Within ωB97M-V//r²SCAN+rVV10, an inhibitor layer of isopropanol (bound by iPrOH + OH* → C3H7O* + H2O) on a-Al2O3 (7.2 OH/nm²) (simulation cell cross-section 1.11 nm²) (remark: r2SCAN+rVV10 missed its lab check on layers' densities and losses; one patch of a glass that a learned potential made; the slab has a lower form) is found to have a maximum coverage before sites run out or added molecules gain over 0.6 eV less than the first of 3.6 molecules per nm².
An inhibitor layer of (dimethylamino)trimethylsilane (bound by SiMe3(NMe2) → SiC5H14N* + ½ H2) on clean Cu(111) surface (simulation cell cross-section 1.48 nm²) was studied in optB88-vdW//r²SCAN+rVV10 (remark: r2SCAN+rVV10 missed its lab check on layers' densities and losses; the full layer is unfavourable at 200 °C and 100 Pa; the full layer's count is a toss-up; this layer may not form), where its maximum coverage before sites run out or added molecules gain over 0.5 eV less than the first equals 2.7 molecules per nm².